Calculated properties

Within r²SCAN, a pair made of a B-for-Al substitution and a Ge-for-Al substitution in AlN (aluminum nitride) (charge state +1) is found to have a net Bader charge of one nitrogen atom located 1.0 Å from the centre of the defect of -2.04 e, a net Bader charge of one nitrogen atom located 2.1 Å from the centre of the defect of -2.14 e, an average partial charge from Bader analysis of 2 nitrogen atoms 2.2 Å away from the defect center of -2.34 e, an average partial charge from Bader analysis of 2 aluminum atoms 2.6 Å away from the defect center of 2.41 e, a Bader charge of one N atom 3.0 Å from the defect center (lower value of the 2 types at that distance) of -2.34 e and an average Bader charge of 2 N atoms 3.0 Å from the defect center (higher-valued of 2 types at that distance) of -2.14 e.
A pair made of an Al-for-B substitution and a B-on-N antisite in h-BN (at the measured lattice, charge +2, atom: N with 4 B at 1.54 to 1.63 Å, 1.6 Å from the defect) was studied in r²SCAN, where its N Bader charge q (ground state) equals -2.26 e and its Bader charge difference Δq of N (defective minus pristine crystal) equals -0.04 e.
An N atom (bonded to 2 C and Si) of intact adsorbed SiH(NMe2)3 on clean β-Si3N4(0001) surface (surface coverage 0.67 nm⁻²) was studied in r2SCAN on r2SCAN+rVV10 geometries (remark: the surface is metastable, as it has a lower form; at best metastable, as a reacted form is lower), where its ground-state q_Bader(N) equals -1.54 e, its Bader charge of N with the core hole (hole charge included) equals -1.33 e and its adsorbate Bader electron gain in the core-hole state (overstates charge transfer) equals 0.15.
A surface N atom (bonded to 5 Ti, and to Al of the adsorbate; level with the adsorbate-free surface's top heavy atom) beside the adsorbed product of the step AlMe2Cl → AlMeCl* + Me* on clean TiN(100) surface (surface coverage 0.86 nm⁻²) was studied in r2SCAN on r2SCAN+rVV10 geometries (remark: the program warned about the relaxation's electronic state; the product may have lower forms), where its ground-state q_Bader(N) equals -1.98 e and its Bader charge of N with the core hole (hole charge included) equals -1.60 e.
A surface N atom (bonded to 2 H and Hf, and to F of the adsorbate; 1.1 Å above the adsorbate-free surface's top heavy atom) beside reacted F2 (split into F (on N) and F (on Hf)) on aminated monoclinic HfO2(001), with 3.8 bridging NH2 and 3.8 bridging OH per nm² (coverage 0.95 per nm²) was studied in r2SCAN on r2SCAN+rVV10 geometries (remark: the surface is metastable, as it has a lower form; other products may be lower), where its ground-state q_Bader(N) equals -0.55 e.